compound  space group  case  method  computed band gap [eV]
Cs2SiP2  Ibam  on the lattice of Cs2GeP2  LDA  1.09
GaAlN2  P4/nmm  at 2 GPa  rVV10  1.62
SnFBr  P4/nmm  -  MN15-L  2.05
Mg4Cu3In  P4/mmm  -  vdW-DF-C09  0.00
CuPtAl2  Pmmm  -  HSE  0.00
MgZn3Se3Te  P3m1  (11-20)-plane biaxial strain: +1%, cell clamped out of plane  GGA-PBEsol  0.46
MoZn3  Pmm2  -  r²SCAN  0.00
Na2Ag3F4Br  Cm  -  LDA  0.53